DFT results

PBEsol gives a phosphorus-for-sulfur substitution (site 2 of 3) in Cd3Zn4S3Te4 (R3m) (1/9 substitution) (remark: doubtful: it relaxed to a cell whose proportions differ from the given one's by over 8%) a substitution energy E_sub of 1.6 eV.
r2SCAN-L gives an arsenic-for-magnesium substitution in chalcopyrite MgGeP2 (1/8 substitution) (remark: doubtful) a substitution energy E_sub of 3.3 eV.
r2SCAN+rVV10 gives an indium-for-palladium substitution in strontium palladium copper boride SrPd3CuB (P6/mmm) (1/18 substitution) (remark: doubtful: it includes the strain energy of another functional's geometry) a substitution energy E_sub of 1.3 eV.
PBEsol+D3(BJ)-ATM gives a fluorine-for-nitrogen substitution in NbO-type MoN (1/12 substitution) a substitution energy E_sub of -1.8 eV.